| Compound | Space group | Case | Method | Remark | Result |
|---|---|---|---|---|---|
| Ga2AlN2Sb | P63mc | at 1.5 GPa | r2SCAN+D3(BJ) | doubtful | electronic density of states near the Fermi level (within about 0.4 eV) 0.178 states/eV per atom |
| Sn5SSe5Te4 | P3m1, no. 156 | +2% (0001) biaxial strain | HSE06+D3(BJ) | - | electronic density of states near the Fermi level (within about 0.4 eV) 0.120 states/eV per atom |
| KLa2MnO5 | Immm, no. 71 | magnetic ordering: UUD | r2SCAN | - | electronic density of states near the Fermi level (within about 0.4 eV) 0.182 states/eV per atom; spin polarization near the Fermi level 39.90 %; highest spin moment of any atom 3.377 μ_B; energy difference ΔE with respect to the FM-initialised solution 74.24 meV per Mn atom |
| NbW3Se6Te2 | P-6m2, no. 187 | - | r2SCAN+D3(BJ) | doubtful: the average over energy may be far from the value at the Fermi level itself, and can even change the other way | electronic density of states near the Fermi level (within about 0.4 eV) 0.254 states/eV per atom |
| AuZnAs | P-42m, no. 111 | - | SCAN+rVV10 | doubtful | electronic density of states near the Fermi level (within about 0.4 eV) 0.317 states/eV per atom |
| Zr2PtSiGe | I4/m, no. 87 | - | N12 | - | electronic density of states near the Fermi level (within about 0.4 eV) 0.443 states/eV per atom |
| CsNpAgS3 | Cmcm, no. 63 | +1.2% (001) biaxial strain | LDA+SOC | - | electronic density of states near the Fermi level (within about 0.4 eV) 0.894 states/eV per atom; highest spin moment of any atom 2.638 μ_B; max. abs. orbital moment on a single atom 3.118 μ_B |
| TaNiGe | Pnma | - | PBEsol | - | electronic density of states near the Fermi level (within about 0.4 eV) 0.548 states/eV per atom |
| NbWZr2S8 | P3m1, no. 156 | at a pressure of 1 GPa | r2SCAN+D3(BJ)-ATM | - | electronic density of states near the Fermi level (within about 0.4 eV) 0.320 states/eV per atom |
| Sn2PTeSe3 | C2, no. 5 | - | PBEsol | - | electronic density of states near the Fermi level (within about 0.4 eV) 0.340 states/eV per atom |
| W4IrPtNi2Al8 | Fmm2 | - | LAK | - | electronic density of states near the Fermi level (within about 0.4 eV) 0.446 states/eV per atom |
| Mn2Pd12BiSb | I4/mmm, no. 139 | ferromagnetic (101) planes stacked antiferromagnetically | MS0 | - | electronic density of states near the Fermi level (within about 0.4 eV) 0.676 states/eV per atom; highest spin moment of any atom 4.250 μ_B |
| TiNb11 | Immm, no. 71 | at a pressure of 8 GPa | BLYP | - | electronic density of states near the Fermi level (within about 0.4 eV) 1.396 states/eV per atom |
| W2Ru6SiGe3 | I4mm, no. 107 | - | TM | - | electronic density of states near the Fermi level (within about 0.4 eV) 0.478 states/eV per atom |
| LaCe2Sn3Bi6 | C2/m, no. 12 | +3% [010] uniaxial strain, lateral dimensions fixed | r2SCAN | - | electronic density of states near the Fermi level (within about 0.4 eV) 1.454 states/eV per atom; E(ε) − E(0) 6.086 meV/atom; uniaxial normal stress (compression negative) 2.047 GPa |
| 9R-BaRuO3 | R-3m | - | LDA | - | electronic density of states near the Fermi level (within about 0.4 eV) 0.604 states/eV per atom |
| CoAuCu4Sn6 | P-3m1, no. 164 | at a pressure of 20 GPa | LDA | - | electronic density of states near the Fermi level (within about 0.4 eV) 0.356 states/eV per atom |
| HfTiGa4Al6 | I-42m, no. 121 | - | r2SCAN | - | electronic density of states near the Fermi level (within about 0.4 eV) 0.382 states/eV per atom |
| Nb2MoAl12 | Cm | -0.5% uniaxial strain along [010] | PBEsol | - | electronic density of states near the Fermi level (within about 0.4 eV) 0.460 states/eV per atom; E(ε) − E(0) 0.285 meV/atom; uniaxial normal stress (compression negative) -0.939 GPa |
| TiS2 | Pa-3, no. 205 | - | HSE06+D3(BJ) | - | electronic density of states near the Fermi level (within about 0.4 eV) 0.236 states/eV per atom |
| V2TaNbO8 | Pnc2, no. 30 | at a pressure of 12 GPa | r2SCAN | - | electronic density of states near the Fermi level (within about 0.4 eV) 0.201 states/eV per atom; spin polarization near the Fermi level 98.59 %; highest spin moment of any atom 1.753 μ_B |
| Pb2Cd5SeTe6 | R3m, no. 160 | in the unit cell of Pb2Ge5SeTe6 | PBEsol | - | electronic density of states near the Fermi level (within about 0.4 eV) 0.302 states/eV per atom |
| MnCoNi2 | Pmmm, no. 47 | -1.5% (001) biaxial strain | LDA | - | electronic density of states near the Fermi level (within about 0.4 eV) 1.388 states/eV per atom; highest spin moment of any atom 2.438 μ_B |
| CuRh2Se4 | Fd-3m | - | SCAN | - | electronic density of states near the Fermi level (within about 0.4 eV) 0.440 states/eV per atom |
| MnPd8 | I4/mmm, no. 139 | magnetic ordering: ferromagnetic | HSE06 | - | electronic density of states near the Fermi level (within about 0.4 eV) 0.475 states/eV per atom; spin polarization near the Fermi level -55.13 %; highest spin moment of any atom 4.437 μ_B |
| Ag5Al6 | Immm, no. 71 | in the unit cell of Ir5Al6 | TM | - | electronic density of states near the Fermi level (within about 0.4 eV) 0.235 states/eV per atom |
| BaMg2 | C2/c | - | r2SCAN | - | electronic density of states near the Fermi level (within about 0.4 eV) 0.878 states/eV per atom |
| CoPd4 | I4/m, no. 87 | magnetic ordering: ferromagnetic | WC | - | electronic density of states near the Fermi level (within about 0.4 eV) 1.324 states/eV per atom; spin polarization near the Fermi level -45.11 %; highest spin moment of any atom 2.158 μ_B |
| C12H16Cl2AuN4O2 | P-1 | at 2 GPa | r2SCAN+D4 | doubtful: the average over energy may be far from the value at the Fermi level itself, and can even change the other way | electronic density of states near the Fermi level (within about 0.4 eV) 0.073 states/eV per atom |
| VW4Si3 | I4/mcm, no. 140 | - | r2SCAN | - | electronic density of states near the Fermi level (within about 0.4 eV) 0.505 states/eV per atom |
| Zr4Ta2SiC4 | C2/m, no. 12 | at a pressure of 2 GPa | r2SCAN | - | electronic density of states near the Fermi level (within about 0.4 eV) 0.314 states/eV per atom |
| W5MoN6 | P3m1, no. 156 | (0001) biaxial strain, ε_∥ = +2%, ε_⊥ = 0 | PBEsol | - | electronic density of states near the Fermi level (within about 0.4 eV) 0.703 states/eV per atom; E(ε) − E(0) 17.05 meV/atom; mean in-plane stress σ_∥ (positive = tensile) 11.25 GPa |